monoclinic In2GeBr2I2 (C2/m), on the lattice of In2SnBr2I2
functional: DFT (PBEsol)
remark: without LO-TO splitting
highest zone-center phonon: 130 cm⁻¹

rhombohedral V6Mo (R-3)
functional: r2SCAN meta-GGA
lattice constant a: 11.19 Å
lattice constant c: 2.628 Å
density: 7.017 g/cm³
mean distance to the nearest neighbour: 2.546 Å
shortest distance from V to its first shell of neighbours: 2.535 Å
longest distance from V to its first shell of neighbours: 3.046 Å

cubic Ba2LuAsO6 (Fm-3m)
functional: HSE06 hybrid DFT
calculated band gap: 4.95 eV

rhombohedral ordered Ga0.6Al0.4P0.6As0.4 (R3m)
functional: r2SCAN meta-GGA
calculated band gap: 1.60 eV